transition-state theory on ωB97M-V//r2SCAN+rVV10 run on a-Al2O3 with an OH site density of 7.2 sites/nm², reaction C6H13S* + H* → HexSH at a full inhibitor layer of hexanethiol (bound by HexSH + OH* → C6H13S* + H2O; 4.5 per nm²), A = 1.11 nm² per cell (remark: r2SCAN+rVV10 missed its lab check on layers' densities and losses; one patch of a glass that a learned potential made; the slab has a lower form) finished: Arrhenius activation energy of the forward reaction at 250 °C = 1.06 eV, log10 of the first-order rate constant of the forward reaction in s⁻¹ at 250 °C = 3.1, log10 of the rate constant of the reverse reaction in s⁻¹ at 250 °C = 4.9, activation energy from the local Arrhenius slope for gaseous product desorption at 250 °C = 1.52 eV, log10 of the desorption rate constant of the gaseous product in s⁻¹ at 250 °C = 4.7